F-43m InSb host with tin incorporated at 6.25% of the indium lattice positions (9.0×10²⁰ cm⁻³), non-SOC calculation, ordered array of charge-neutral dopants, undoped r2SCAN+rVV10 cell parameters by LAK on r²SCAN geometries (remark: the same calculation in HSE06 missed its lab check) → computed change in the band gap (undoped host with as many electrons in jellium) -0.010 eV